| crystal | space group | case | theory | result |
|---|---|---|---|---|
| hexagonal Co4LaB | P6/mmm | - | LDA | electronic density of states near the Fermi level (within about 0.4 eV) 1.240 states/eV per atom; spin polarization around the Fermi energy -45.13 %; largest on-site spin moment 1.460 μ_B |
| monoclinic Ge7Si2C3 | Cm | V_Ge^{×} defect (site 1 of 7), cell size N_atoms = 36 | PBEsol | electronic density of states near the Fermi level (within about 0.4 eV) 0.135 states/eV per atom |
| L21 InCu2Ti | - | Ti_Cu^{×} defect, cell size N_atoms = 32 | PBEsol | electronic density of states near the Fermi level (within about 0.4 eV) 0.581 states/eV per atom |
| orthorhombic IrTaSi | Pnma | Zr_Ta defect, 1/8 substitution | PBEsol | electronic density of states near the Fermi level (within about 0.4 eV) 0.355 states/eV per atom |
| tetragonal Al4InZn3Sr2 | P-4m2 | V_Al^{×} defect (site 2 of 3), cell size N_atoms = 30 | r²SCAN | electronic density of states near the Fermi level (within about 0.4 eV) 0.353 states/eV per atom |
| tetragonal In2BSb3 | I-4m2 | Bi_Sb defect (next to 2 B), 1/15 substitution | LDA | electronic density of states near the Fermi level (within about 0.4 eV) 0.167 states/eV per atom |
| hexagonal Mn3Nb2Ge | P6_3/mmc | Bi_Ge defect, x_Bi = 25% | EV93 | electronic density of states near the Fermi level (within about 0.4 eV) 0.948 states/eV per atom; spin polarization around the Fermi energy 44.71 %; net spin magnetization integrated over the cell 13.43 μ_B; largest on-site spin moment 1.451 μ_B |
| hexagonal Pt5Nd | P6/mmm | - | PBEsol | electronic density of states near the Fermi level (within about 0.4 eV) 1.608 states/eV per atom; spin polarization around the Fermi energy 61.16 %; largest on-site spin moment 3.167 μ_B |